DFT results

Within DFT (r2SCAN), tetragonal Mg₂Co₅AlB₂ [P4/mbm, #127] is found to have a magnetic moment of 0.0 μB per atom.
Pd5AgAl6 [P2/m] was studied in DFT (r2SCAN), where its wavelength (dip in reflectance) equals 560 nm and its reflectance (dip in reflectance) equals 17 %.
monoclinic LiCeIn₂Cl₆ [C2/m, #12] was studied in r2SCAN+U, where its formation energy equals -1.8 eV per atom.
Within DFT (r2SCAN), orthorhombic Sr₆CaSn₃N₂ [Cmmm, #65] is found to have a wavelength (dip in reflectance) of 700 nm and a reflectance (dip in reflectance) of 35 %.
Within DFT (r2SCAN), Y3ScSi2C [Immm] is found to have a band centre from the Fermi level (filled shells, C 2p) of -2.52 eV.
Within DFT (r2SCAN), GeNb2O6 [R3m] is found to have an electron effective mass of 3.50 electron masses.
BaPt2GeBi [P21/m] was studied in DFT (r2SCAN), where its quadrupole coupling size (Ge) equals 32.8 MHz, its highest NQR line (Ge) equals 5.03 MHz, its field gradient Vzz (Bi) equals -42.1 ×10²¹ V/m², its field gradient's asymmetry (Bi) equals 0.28, its quadrupole coupling size (Bi) equals 430 MHz and its highest NQR line (Bi) equals 71.2 MHz.
La2Pt15Au2 [R-3m] was studied in DFT (r2SCAN), where its nearest neighbours (Pt–Pt) equals 2.66 Å, its nearest neighbours (Au–Au) equals 2.75 Å and its nearest neighbours (La–Au) equals 3.19 Å.